Computed values

tetragonal Mn₂CoAl₃ [P4/mmm], (0 0 1) surface, top layer Al, then Mn, Al and Co | r2SCAN meta-GGA | vacuum work function 4.19 eV